Q: What does RPBE//r²SCAN+rVV10 give for the reaction O-Sn(iPr)(NMe2)2* + H2O → O-Sn(iPr)(NMe2)(OH)* + HNMe2 (co-reactant's ligand exchange; following O-H* + Sn(iPr)(NMe2)3 → O-Sn(iPr)(NMe2)2* + HNMe2; the grafted Sn is bonded to one O of the surface) on (101)-oriented alpha-cristobalite SiO2 with a silanol number of 4.9 OH/nm2 (all single silanols) (in-plane supercell area of 1.63 nm²) (remark: not checked against measurements)?
A: The E_ads before reaction (negative = bound) is -0.33 eV, the net energy change from isolated reactants to isolated products is -0.59 eV, the reaction energy from separated reactants to separated products at the most favorable site found is -0.79 eV, the energy of the adsorbed products relative to the separated reactants, prior to desorption is -0.34 eV and the ΔE_des (gaseous product) is -0.25 eV.